Formula	Symmetry	Case	Method	Result
orthorhombic Ni2AuSn	No. 40	at 4 GPa	PET-OMAD-S (machine-learned potential)	volume 14.1 Å³/atom
tetragonal CrAu2	No. 139	+2.4% uniaxial strain along [001]	r²SCAN+rVV10	net magnetic moment 0.00 μB/atom